DFT results

r2SCAN+D3(BJ) run on Ga8Se3S5 in P3m1, neutral S_Se defect (site 3 of 3), 48 atoms/cell finished: calculated largest energy gap near the Fermi level = 1.682 eV, calculated E_gap (HOMO-LUMO) = 1.682 eV
AM05 run on SrAl2TiO6 in C2/c, (001) face, 8.3 Å slab finished: electron affinity χ = 3.17 eV
DFT-PBEsol run on MgPd3P in P21/m finished: compression modulus = 128 GPa
DFT-PBEsol run on Sc5Si3 in P63/mcm, Rh_Sc defect (8-fold site), 1 out of 20 finished: ΔE_sub = -0.04 eV